We ran rev-vdW-DF2 on GeSeS (Pc) and found that its mean electron mass is 0.53 electron masses.
When a free-standing 2D crystal of Hf3SnS8 (P2/m) (1 monolayer) is calculated with HSE06+D3(BJ), the mean electron mass is 0.33 electron masses.
When Pb2Ge8SeS3Te6 (Cm) is calculated with r²SCAN, the mean electron mass is 0.32 electron masses.
We ran PBEsol on Na2MgZrSe4 (P2/m) (remark: doubtful) and found that its mean electron mass is 0.42 electron masses.
We ran PBEsol on SnGeN2 (Ima2) and found that its mean electron mass is 0.26 electron masses.
When NaHCl2 (Pnnm) is calculated with PBEsol, the mean electron mass is 0.42 electron masses.
When a sheet of Sc2O2ClBr (Pmm2) (2 layers) is calculated with r2SCAN+D3(BJ), the mean electron mass is 1.17 electron masses.
When CrAsTe (Pca21) is calculated with PBEsol, the mean electron mass is 0.35 electron masses.
When In3GaSb4 (Amm2) is calculated with HISS+SOC, the mean electron mass is 0.04 electron masses.
When SrCa5O6 (C2/m) is calculated with PBEsol (remark: doubtful), the mean electron mass is 0.54 electron masses.
When a free-standing 2D crystal of PoBiBr (P3m1) (2 layers thick) is calculated with MS0, the mean electron mass is 0.22 electron masses.
When LiO2Cl (P42/ncm) is calculated with r²SCAN, the mean electron mass is 1.01 electron masses.
When Ba8Au2P2TeSeS2 (Pm) is calculated with r²SCAN, the mean electron mass is 1.00 electron masses.
We ran r2SCAN+D3(BJ) on Y2ScGaN4 (C2/m) and found that its mean electron mass is 0.32 electron masses.
When Ag2CuTaTe4 (P-42m) is calculated with PBEsol, the mean electron mass is 0.94 electron masses.
We ran LDA on Zn5S2SeTe2 (Cm) and found that its mean electron mass is 0.10 electron masses.
We ran LAK on a sheet of SnBiSbTe4 (P2/m) (1 layer) and found that its mean electron mass is 0.10 electron masses.
When Li2PbS2Se (Cmc21) is calculated with LAK, the mean electron mass is 0.84 electron masses.
When BSi2P (I-42d) is calculated with PBEsol (remark: doubtful: the gap is so narrow that the bands may be inverted), the mean electron mass is 0.29 electron masses.
When InBiS (C2/m) is calculated with r2SCAN+D3(BJ), the mean electron mass is 0.14 electron masses.
We ran r²SCAN on Pb5S4Se (I4/m) and found that its mean electron mass is 0.17 electron masses.
We ran HSE06 on MgMn2Cl6 (C2/m) (remark: not the ground state; doubtful) and found that its mean electron mass is 1.26 electron masses.
We ran rMS-RPBEl on InGaAl2O6 (C2/c) and found that its mean electron mass is 0.34 electron masses.
When Mg2HgZnS4 (P3m1) is calculated with PBEsol+D3(BJ), the mean electron mass is 0.17 electron masses.
We ran HLE16 on Hg2MgCd5Te8 (Pm) and found that its mean electron mass is 0.11 electron masses.
We ran LDA on WMoS4 (Pc) (remark: doubtful) and found that its mean electron mass is 0.62 electron masses.
When Cd4SSe2Te (Amm2) is calculated with HSE12, the mean electron mass is 0.13 electron masses.
We ran MGGAC on TiMnIrSn (F-43m) and found that its mean electron mass is 0.64 electron masses.
When Mg2Cd2S3Se (Cm) is calculated with PBEsol+D3(BJ), the mean electron mass is 0.18 electron masses.
We ran r²SCAN on MnSn4Te2Se3 (Cm) (remark: doubtful: the gap is so narrow that the bands may be inverted) and found that its mean electron mass is 0.24 electron masses.
When Mg3CdS3Se (Pmmm) is calculated with r²SCAN, the mean electron mass is 0.29 electron masses.
We ran r2SCAN+D3(BJ)-ATM on Hf3PtSe8 (C2/m) and found that its mean electron mass is 0.44 electron masses.